Simulation summary

We ran HSE06 on the vacancy-F pair (V_O–F_O) in α-quartz GeO2 (charge 0, spin 1/2, about C1 symmetry, nucleus: F with 1 Ge at 1.73 Å, part of the defect, 3.17 Å from the atom with the most spin) (remark: this charge is never the stable one; in a test radical the isotropic part was over 25% off the all-electron value) and found that its isotropic ¹⁹F hyperfine coupling constant is 21.2 MHz and its ¹⁹F dipolar hyperfine coupling T (A∥ = A_iso + 2T) is 4.46 MHz.